## KBiHfS4 (Pmm2), element: K, temperature: 600, vacancies: 2
PET-MAD, by classical dynamics results
log10 K self-diffusivity (or upper limit) in MD simulations with a universal machine-learned force field at T = 600 K and 2% K-site vacancy concentration: -4.98 cm²/s
log₁₀ of the MD-simulated 600 K K ionic conductivity σ (K vacancy fraction 2%, universal MLIP, may be an upper limit): -0.56 S/cm
E$_a$ for K diffusion (2% K-site vacancies, uMLIP-MD): 0.19 eV